DFT results

compound & system & method & remark & solute segregation energy, referenced to a substitutional site in bulk MoSi$_{2}$ (negative values favour segregation) [eV] \\
\hline
B substituting for Si at the tetragonal MoSi$_{2}$(110)/Ti-terminated TiN(111) coincidence interface & solute at an Si site, 0.6 Å from the interface plane, 0.71 nm² of interface per solute atom, matching 4:9 surface unit cells, rotated 0.1°, TiN at 0.9% and 0.6% strain & DFT-r2SCAN & not checked against measurements; an idealized interface, with no sites tried inside the TiN & -0.47 \\